Calculations on interstitial C near the interface of SiO2 on the polar faces of 4H-SiC (0.7 Å into the 4H-SiC from interface 2, the C face, (000-1), of 4H-SiC against SiO2, bonded to 1 C + 3 Si at charge +2, bonded to 1 C + 1 H + 2 Si at charge -2) with TASK (remark: one site in one model; the defect moves or rebonds away from this site; its depth differs with its charge; the same calculation in HSE06 missed its lab check) yield a 0/-1 CTL referenced to the 4H-SiC VBM of 2.18 eV.